Computed values

At the PBEsol ΔSCF on r2SCAN+rVV10 geometries level, a surface Mo atom (bonded to 10 Mo, and to Ni and C of the adsorbate; 0.1 Å above the adsorbate-free surface's top heavy atom) beside reacted NiCp2 (split into C10H9Ni (on Mo) and H (on Mo)) on pristine molybdenum (110) substrate (θ = 0.89 nm⁻²) (remark: its lab check passed, but had no case like this; other products may be lower) shows a Mo 3d5/2 core-level binding energy relative to EF (calibrated against one experimental peak) of 227.84 eV and a Mo 3d5/2 CLS relative to the substrate component of -0.06 eV. According to HSE06 ΔSCF on r2SCAN+rVV10 geometries, a Mo atom (in Cl2MoO2; bonded to 2 O and 2 Cl, and to 2 F of the surface) of reacted MoO2Cl2 (turned into Cl2FMoO2 (with F from the slab, on F and Ga)) on GaN(10-10), with one F on each top Ga and one H on each top N (θ = 1.01 nm⁻²) (remark: its lab check passed, but had no case like this; its calibration, in a metal, may not carry over; other products may be lower; less sure, as electrons probably drifted into a level that the hole pulls down; functionals disagree widely; less sure for a transition metal in a compound) has a Mo 3d5/2 core-level binding energy (CLBE, from the surface's pre-adsorption vacuum level, aligned to one measured peak) of 239.88 eV. According to HSE06 ΔSCF on r2SCAN+rVV10 geometries, a Mo atom (in C5MoO5; bonded to 5 C, and to Si and Ge of the surface) of reacted Mo(CO)6 (split into C5MoO5 (on Ge and Si) and CO (on Si)) on bare Si0.5Ge0.5(100), with buckled dimers (p(2×2)) (coverage 0.82 per nm²) (remark: its lab check passed, but had no case like this; one random arrangement of the alloy; its calibration, in a metal, may not carry over; other products may be lower; less sure for a transition metal in a compound) has a Mo 3d5/2 core-level binding energy (CLBE, from the surface's pre-adsorption vacuum level, aligned to one measured peak) of 233.31 eV. According to r2SCAN ΔSCF on r2SCAN+rVV10 geometries, a Mo atom (in ClMoO2; bonded to 2 O and Cl, and to 2 O of the surface) of reacted MoO2Cl2 (split into ClMoO2 (on O and Zr) and Cl (on Zr)) on bare (001) surface of monoclinic ZrO2 (θ = 0.93 nm⁻²) (remark: its lab check passed, but had no case like this; the surface is metastable, as it has a lower form; its calibration, in a metal, may not carry over; other products may be lower; less sure, as electrons probably drifted into a level that the hole pulls down; functionals disagree widely; less sure for a transition metal in a compound) has a Mo 3d5/2 core-level binding energy (CLBE, from the surface's pre-adsorption vacuum level, aligned to one measured peak) of 238.31 eV.